Calculated properties

amorphous oxide with a metal composition of In:Ga:Zn = 3:2:1, O atom (bonded to 2 In and 2 Ga; 3.54 Å from the defect) at an O vacancy holding two H (charge 0; as two H on metals; the missing O was bonded to 1 In and 2 Ga; nearest metals Ga at 2.1 Å, In at 2.1 Å, Ga at 2.4 Å, Ga at 3.2 Å and In at 3.7 Å)
functional: HSE06 on r2SCAN geometries
remark: such values missed their lab check; a learned potential made the glass
¹⁷O NMR quadrupolar coupling parameter C_Q: 3.37 MHz

amorphous oxide with a metal composition of In:Ga:Zn = 1:1:2, O atom (bonded to 2 In, 1 Ga and 1 Zn; to 1 In, 1 Ga and 1 Zn without the defect; 2.98 Å from the defect) at an O vacancy holding one H (charge -1; as H on metal; the missing O was bonded to 1 In, 1 Ga and 2 Zn; nearest metals In at 1.6 Å, Ga at 1.6 Å, Zn at 2.5 Å, Ga at 2.9 Å and Zn at 2.9 Å)
functional: DFT-r2SCAN
remark: such values missed their lab check; a learned potential made the glass; metals trap two of the electrons, and in HSE06 such forms are almost never as stable as charge +1
¹⁷O NMR quadrupolar coupling parameter C_Q: 1.64 MHz
EFG asymmetry parameter η: 0.66